At the DFT-PBEsol level, WTaO₅ (Amm2) ((100)-plane biaxial strain: +4.5%) shows a longest O–neighbour distance in the first coordination sphere of 2.131 Å and an ε⊥ (normal to the (100) plane) of -1.131 %.
According to DFT-PBE, Cr₃MoO₈ (Cmmm) has a longest O–neighbour distance in the first coordination sphere of 1.983 Å.
According to DFT (r2SCAN), Sc₄O₃S₃ (P2/m) (under 16 GPa) (remark: doubtful: the cell's symmetry or starting geometry may have kept it from a lower structure) has a longest O–neighbour distance in the first coordination sphere of 2.162 Å and a (V − V0)/V0 of -13.49 %.
According to DFT-PBE, Li₂TiO₃ (lithium metatitanate) (C2/c) ((001)-plane biaxial strain: -1.6%) has a longest O–neighbour distance in the first coordination sphere of 2.272 Å and an ε⊥ (normal to the (001) plane) of 0.626 %.
At the DFT-PBEsol level, sillimanite (Al₂SiO₅) (Pnma) ((100)-plane biaxial strain: +1.5%) shows a longest O–neighbour distance in the first coordination sphere of 1.947 Å and an ε⊥ (normal to the (100) plane) of -1.537 %.
At the DFT-PBEsol level, Ge2N2O (Cmc21) shows a longest O–neighbour distance in the first coordination sphere of 1.768 Å.
At the DFT-PBE level, SrPbGeO4 (P212121) (+1.5% biaxial strain in the (010) plane) shows a longest O–neighbour distance in the first coordination sphere of 1.804 Å and an ε⊥ (normal to the (010) plane) of -0.867 %.
According to DFT-PBEsol, ZrO2 (Pca21) has a longest O–neighbour distance in the first coordination sphere of 2.249 Å.
At the DFT-PBEsol level, Ta2O5 (Cmmm) (+1.6% uniaxial strain along [010]) shows a longest O–neighbour distance in the first coordination sphere of 2.227 Å and an average strain perpendicular to the loading direction of -0.456 %.
At the DFT-PBEsol level, TiGeO₄ (Cmmm) (under 7.5 GPa) shows a longest O–neighbour distance in the first coordination sphere of 1.957 Å and a (V − V0)/V0 of -3.051 %.
According to DFT-PBE, Co₂BeO₃ (Imm2) ((001)-plane biaxial strain: -2%) has a longest O–neighbour distance in the first coordination sphere of 1.694 Å and an ε⊥ (normal to the (001) plane) of 2.778 %.
At the DFT-PBEsol level, In₂GeSiO₇ (Cm) (uniaxially strained by +0.75% along [100]) shows a longest O–neighbour distance in the first coordination sphere of 1.759 Å and an average strain perpendicular to the loading direction of -0.241 %.